Calculated properties

When Sr2BaAl (space group P4mm) (on the lattice of Sr2CaAl) is calculated with DFT (PBEsol) (remark: without LO-TO splitting), the highest optical phonon frequency at Γ is 200 cm-1. When LiCa₄B₃N₆ (space group Im3̄m) is calculated with DFT-LDA (remark: without LO-TO splitting), the highest optical phonon frequency at Γ is 1766 cm-1. When hexagonal Pd2Ge (space group P-62m) (-1% biaxial strain in the (0001) plane) is calculated with DFT (PBEsol) (remark: without LO-TO splitting), the highest optical phonon frequency at Γ is 250 cm-1. When NiGe (space group P213) is calculated with MACE-MPA-0 (machine-learned potential) (remark: without LO-TO splitting), the highest optical phonon frequency at Γ is 215 cm-1. We ran DFT (PBEsol) on Cd2Zn4S3Se3 (space group P3m1) (+1% biaxial strain in the (10-10) plane) (remark: without LO-TO splitting) and found that its highest optical phonon frequency at Γ is 315 cm-1. When Ba₃SrNb₂O₉ (space group P3̄m1) is calculated with SevenNet-0 (machine-learned potential) (remark: without LO-TO splitting), the highest optical phonon frequency at Γ is 785 cm-1. We ran hybrid DFT (HSE06) on In3AlAs3Sb (space group Pmm2) (at 1 GPa) (remark: without LO-TO splitting) and found that its highest optical phonon frequency at Γ is 346 cm-1. We ran PET-OMat-S (machine-learned potential) on Pt₅Zn (space group P4/mmm) (remark: without LO-TO splitting) and found that its highest optical phonon frequency at Γ is 206 cm-1. When K2PbSe2O8 (space group R-3m) is calculated with DFT (r2SCAN) (remark: without LO-TO splitting), the highest optical phonon frequency at Γ is 898 cm-1. We ran vdW-DF3-opt1 on BSCl (space group P2₁/m) (remark: without LO-TO splitting) and found that its highest optical phonon frequency at Γ is 911 cm-1. When Ca₂AuO₂Br (space group R3̄m) is calculated with SevenNet-0 (machine-learned potential) (remark: without LO-TO splitting), the highest optical phonon frequency at Γ is 516 cm-1. We ran hybrid DFT (HSE06) on Cu₃Si₂ (space group R3̄m) (remark: without LO-TO splitting) and found that its highest optical phonon frequency at Γ is 322 cm-1.